{"formula": "(11-20)-oriented Al2AgPtTi2 surface", "sg": "P-6m2", "case": "8.8 Å film", "xc": "HSE06", "calculated band gap [eV]": 0.00}
{"formula": "Pu2Ni2In", "sg": "P4/mbm", "case": "neutral Pu-on-In antisite, 30-atom cell", "xc": "r2SCAN", "remark": "not the ground state", "N(E) within ~0.4 eV of E_F [states/eV per atom]": 1.454, "spin polarisation in the vicinity of the Fermi level [%]": 62.41, "net spin magnetisation per cell [Bohr magnetons]": 67.06, "highest spin moment of any atom [Bohr magnetons]": 5.538}
{"formula": "(0 0 1)-oriented Pd4Mn surface", "sg": "I4/m", "case": "5.9 Å film", "xc": "HSE06", "remark": "not the ground state", "net magnetic moment μ [μB/atom]": 0.96}
{"formula": "Cs4AsI", "sg": "R-3m", "case": "neutral missing As atom, 24-atom cell, from the pure elements", "xc": "PBEsol", "E_f [eV]": 1.75}
{"formula": "Mg4YAu5", "sg": "P4/mmm", "case": "Cd substituting for Mg (next to 8 Au and 6 Mg), 1 in 16", "xc": "r2SCAN", "a-axis lattice constant [Å]": 3.339, "unit-cell edge length c [Å]": 16.73, "average distance from the impurity site to the 14 nearest atoms [Å]": 3.075, "relative change in volume per atom [%]": 0.392}
{"formula": "(0 1 0)-oriented Ag2H2F5 surface", "sg": "Immm", "case": "7.2 Å film", "xc": "r2SCAN", "specific surface energy [J/m^2]": 0.18}
{"formula": "(1 1 0)-oriented Cu3Ag2F8 surface", "sg": "C2/m", "case": "10.2 Å film", "xc": "HSE06", "net magnetic moment μ [μB/atom]": 0.23}
{"formula": "Ga3NiPt4Y2", "sg": "C222", "case": "Cd substituting for Ga (8-fold site), 1 in 9", "xc": "r2SCAN", "substitutional energy [eV]": 0.88}